Computed values

Q: What does DFT (r2SCAN) give for CeO2 in Fm-3m (fluorite phase, (111)[11-2] shear deformation with the remaining strain components free to relax) (remark: not checked against measurements; approximate; only a few wavevectors were tested)?
A: The soft-phonon-limited theoretical strength (true stress) is 12.7 GPa and the shear strain (engineering) at the first loss of stability is 17.6 %.

Task: estimate the DFT (r2SCAN) result for MgO in Fm-3m ((111)[11-2] shear loading, all other σij = 0) (remark: not checked against measurements; approximate; only a few wavevectors were tested).
Answer: soft-phonon-limited theoretical strength (true stress) 23.1 GPa and shear strain (engineering) at the first loss of stability 20.5 %

Task: estimate the DFT (r2SCAN) result for ZrB2 in P6/mmm (AlB2-type, (0001)[1-100] shear, other stress components relaxed) (remark: not checked against measurements; approximate; only a few wavevectors were tested).
Answer: soft-phonon-limited theoretical strength (true stress) 41.1 GPa and shear strain (engineering) at the first loss of stability 23.2 %

Task: estimate the DFT (r2SCAN) result for WSi2 in I4/mmm (C11b structure, in biaxial tension in (001), equal strains in the plane, free along its normal) (remark: not checked against measurements; approximate; only a few wavevectors were tested).
Answer: soft-phonon-limited theoretical strength (true stress) 36.6 GPa and biaxial engineering strain at first instability 12.0 %

Q: What does DFT (r2SCAN) give for Ir in Fm-3m ((110)[001] shear loading, all other σij = 0) (remark: not checked against measurements; approximate; only a few wavevectors were tested)?
A: The soft-phonon-limited theoretical strength (true stress) is 27.7 GPa and the shear strain (engineering) at the first loss of stability is 10.8 %.

Q: What does DFT (r2SCAN) give for TaN in P-6m2 (WC structure, uniaxial tensile stress along [0001] superimposed on a constant 8 GPa hydrostatic pressure, stress and strain measured from the pressurized state) (remark: not checked against measurements; approximate; only a few wavevectors were tested)?
A: The soft-phonon-limited theoretical strength (true stress) is 97.7 GPa and the critical engineering tensile strain εc for the first lattice instability is 16.1 %.

Q: What does DFT (r2SCAN) give for Rh in Fm-3m ([111] tensile test under a steady hydrostatic tensile preload of 2 GPa, otherwise free to deform, stress and strain zeroed after preloading) (remark: not checked against measurements; run without spin, though a magnetic state lies lower at the highest stress; approximate; only a few wavevectors were tested)?
A: The soft-phonon-limited theoretical strength (true stress) is 28.7 GPa and the critical engineering tensile strain εc for the first lattice instability is 8.9 %.

Q: What does DFT (r2SCAN) give for NiAl in Pm-3m (in uniaxial strain normal to (100), lateral lattice held) (remark: not checked against measurements; run without spin, though a magnetic state lies lower at the highest stress; approximate; only a few wavevectors were tested)?
A: The soft-phonon-limited theoretical strength (true stress) is 24.5 GPa and the critical engineering tensile strain εc for the first lattice instability is 19.5 %.

Q: What does DFT (r2SCAN) give for Au in Fm-3m ((110)[001] shear loading, all other σij = 0) (remark: not checked against measurements; approximate; only a few wavevectors were tested)?
A: The σ_true at first loss of stability (elastic instability) is 1.56 GPa and the shear strain (engineering) at the first loss of stability is 7.3 %.

Task: estimate the DFT (r2SCAN) result for LiTaO3 in R3c (LiNbO3-type structure, in tension along [10-11], other stresses relaxed) (remark: not checked against measurements; approximate; only a few wavevectors were tested).
Answer: σ_true at first loss of stability (elastic instability) 14.2 GPa and critical engineering tensile strain εc for the first lattice instability 12.5 %

Task: estimate the DFT (r2SCAN) result for Pt in Fm-3m ((001)[110] shear loading, all other σij = 0) (remark: not checked against measurements; a lower, probably false magnetic state was set aside; approximate; only a few wavevectors were tested).
Answer: σ_true at first loss of stability (elastic instability) 2.38 GPa and shear strain (engineering) at the first loss of stability 5.3 %

Task: estimate the DFT (r2SCAN) result for RuAl in Pm-3m ((112)[11-1] shear loading, all other σij = 0) (remark: not checked against measurements; run without spin, though a magnetic state lies lower at the highest stress; approximate; only a few wavevectors were tested).
Answer: soft-phonon-limited theoretical strength (true stress) 19.1 GPa and shear strain (engineering) at the first loss of stability 19.2 %